Within RPBE//rev-vdW-DF2, the reaction Co(tmeda)Cl2* → Co(tmeda)Cl* + Cl* on Co(0001) (tmeda: tetramethylethylenediamine) (remark: this method puts whole depositions too far uphill; a bond is so stretched that an adsorbate may be little more than its pieces; a pose with a barely broken bond is lower) is found to have a reaction energy for separately adsorbed reactants and products of -0.02 eV.

the reaction Zr(C2H5)CpCl2* + H* → ZrCpCl2* + C2H6* on Al-terminated D023-ZrAl3(110) was studied in rev-vdW-DF2 (remark: this method puts whole depositions too far uphill; a bond is so stretched that an adsorbate may be little more than its pieces), where its reaction energy for separately adsorbed reactants and products equals -0.69 eV.

the reaction HfH(NH2)CpCl2* → HfHCpCl2* + NH2* on Hf/N-terminated HfN(100) was studied in RPBE//rev-vdW-DF2 (remark: this method puts whole depositions too far uphill), where its reaction energy for separately adsorbed reactants and products equals 0.42 eV.

The reaction Si-H + HCl → Si-Cl + H2 of one molecule with one Si-H bond in a-SiCN:H (21 at.% H, Si$_{46}$N$_{32}$C$_{26}$H$_{28}$) (3 typical bonds, averaged) was studied in r²SCAN+rVV10 (remark: this method missed its lab check on reaction energies; the glass is a bond-switching model; this glass's gap and easiest reactions may be those of defects; many such bonds gave no path), where its reaction energy ΔE (from the isolated molecule and bare glass, byproduct released as gas, negative if favorable) equals -0.93 eV.